When hexagonal-diamond Ge in P6_3/mmc (under uniaxial strain of -0.75% in the [11-20] direction) is calculated with DFT (PBE), the lowest optical phonon at the zone centre (negative if imaginary) is 51.35 cm⁻¹.
We ran WC on a 2D form of Bi2S3 and found that its lowest optical phonon at the zone centre (negative if imaginary) is 42.43 cm⁻¹.
We ran DFT (PBEsol) on cuprite-type Ag2O and found that its lowest optical phonon at the zone centre (negative if imaginary) is 41.59 cm⁻¹.
We ran DFT (PBE) on LiPN2 in I-42d and found that its lowest optical phonon at the zone centre (negative if imaginary) is 308.6 cm⁻¹.
When BN in P-6m2 ((0001)-plane biaxial strain: +2%) is calculated with rev-vdW-DF2, the lowest optical phonon at the zone centre (negative if imaginary) is 56.19 cm⁻¹.
When a 2D form of PdTe2 is calculated with optB88-vdW, the lowest optical phonon at the zone centre (negative if imaginary) is 60.81 cm⁻¹.
We ran PBE+D3(BJ) on Hf3S4Se2 in P-3m1 and found that its lowest optical phonon at the zone centre (negative if imaginary) is 20.48 cm⁻¹.
When Ta2Mo in P-3m1 (same cell size and shape as NbTa2) is calculated with PET-OMat-S (machine-learned potential), the lowest optical phonon at the zone centre (negative if imaginary) is 113.1 cm⁻¹.
When gray selenium (Se) ((0001) biaxial strain, ε_∥ = +1.6%, ε_⊥ = 0) is calculated with PBEsol+D3, the lowest optical phonon at the zone centre (negative if imaginary) is 131.2 cm⁻¹.
We ran DFT (PBE) on HgZnSeTe in R3m (-1.2% biaxial strain in the (0001) plane) and found that its lowest optical phonon at the zone centre (negative if imaginary) is 29.62 cm⁻¹.
When InF3 in Pm-3m ((110) biaxial strain, ε_∥ = -3%, ε_⊥ = 0) is calculated with DFT-LDA (remark: doubtful), the lowest optical phonon at the zone centre (negative if imaginary) is 61.21 cm⁻¹.
When TaSnC2 in P-4m2 is calculated with DFT (PBEsol), the lowest optical phonon at the zone centre (negative if imaginary) is 107.4 cm⁻¹.
When NiCoGeSi in Pmm2 is calculated with SevenNet-l3i5 (machine-learned potential), the lowest optical phonon at the zone centre (negative if imaginary) is 53.48 cm⁻¹.
When Cs2InBiF6 in Fm-3m is calculated with DFT (PBEsol), the lowest optical phonon at the zone centre (negative if imaginary) is -64.57 cm⁻¹.
We ran PET-OMat-S (machine-learned potential) on RbGeBr3 in Pm-3m (pressure: 2 GPa) and found that its lowest optical phonon at the zone centre (negative if imaginary) is -53.11 cm⁻¹.
We ran EAM (force field) on AgCo4 in C2 and found that its lowest optical phonon at the zone centre (negative if imaginary) is 60.99 cm⁻¹.
When WSTe in P-3m1 ((0001)-plane biaxial strain: -2.25%) is calculated with DFT-LDA, the lowest optical phonon at the zone centre (negative if imaginary) is 29.39 cm⁻¹.
When Mo2W2S5Se3 in P3m1 is calculated with PET-MAD-S 1.6+D3(BJ) (machine-learned potential), the lowest optical phonon at the zone centre (negative if imaginary) is 15.16 cm⁻¹.
When ZnMg3O4 in P4/mmm (pressure: 10 GPa) is calculated with rigid-ion Morse (force field), the lowest optical phonon at the zone centre (negative if imaginary) is 152.8 cm⁻¹.
When GaSc2 in P6_3/mmc is calculated with PET-MAD-S 1.6 (machine-learned potential), the lowest optical phonon at the zone centre (negative if imaginary) is 114.3 cm⁻¹.
When a 2D form of ZrNCl is calculated with DFT (PBEsol), the lowest optical phonon at the zone centre (negative if imaginary) is 68.89 cm⁻¹.
When Cd2SeTe in P3m1 is calculated with DFT (PBE), the lowest optical phonon at the zone centre (negative if imaginary) is 30.72 cm⁻¹.
When Sn3NiAu2 in R-3c is calculated with DFT (PBEsol), the lowest optical phonon at the zone centre (negative if imaginary) is 44.30 cm⁻¹.
We ran DFT-LDA on In4Te2SeS in P3m1 and found that its lowest optical phonon at the zone centre (negative if imaginary) is 22.12 cm⁻¹.